DFT results

tetragonal Ba2SrSnO (P4/mmm); HSE06 (remark: without LO-TO splitting); highest phonon wavenumber at q = 0 (without LO–TO splitting) 203 1/cm
monoclinic La6Te4SO (C2/m), at 2 GPa; PBEsol (remark: without LO-TO splitting); highest phonon wavenumber at q = 0 (without LO–TO splitting) 289 1/cm